Simulation summary

Calculations on V4Al5 [I4/mmm] with PET-OMat-S (machine-learned potential) yield an E<sub>form</sub> of -0.19 eV per atom. Calculations on TaMo<sub>3</sub>S<sub>6</sub>Te<sub>2</sub> [Cm] with rev-vdW-DF2 (remark: doubtful: it includes the strain energy of another functional's geometry) yield an E<sub>form</sub> of -0.85 eV per atom. With PET-OMat-S (machine-learned potential), we obtain for Zr<sub>3</sub>CoGe<sub>2</sub> [Pnma] an E<sub>form</sub> of -0.71 eV per atom. Calculations on Ca6HfS8 [Fm-3m] with LAK (remark: doubtful: it includes the strain energy of another functional's geometry) yield an E<sub>form</sub> of -2.35 eV per atom.